With DFT (r2SCAN), we obtain for tetragonal CrPt6Au in P4/mmm a shear modulus of 65.6 GPa, a Young's modulus of 180 GPa, a Poisson ratio of 0.37, a density of 19.3 g/cm³, a hydrostatic bulk modulus of 236 GPa and a universal anisotropy index of 0.23. Calculations on orthorhombic TaNb6Mo5 in Cmmm with DFT (r2SCAN) yield a shear modulus of 65.7 GPa, a Young's modulus of 179 GPa, a Poisson ratio of 0.36, a density of 9.98 g/cm³, a hydrostatic bulk modulus of 218 GPa and a universal anisotropy index of 0.83.